First-principles data

hexagonal-diamond germanium in P63/mmc was studied in GGA-PBEsol, where its energy relative to the diamond cubic phase equals 15.08 meV atom⁻¹.
R8 Si in R-3 was studied in revPBE (remark: doubtful: it includes the strain energy of another functional's geometry), where its energy relative to the diamond cubic phase equals 173.0 meV atom⁻¹.
carbon in R-3m was studied in rVV10, where its energy relative to the diamond cubic phase equals -145.2 meV atom⁻¹.
Sn in Ia-3 was studied in WC (remark: doubtful: it includes the strain energy of another functional's geometry), where its energy relative to the diamond cubic phase equals 56.84 meV atom⁻¹.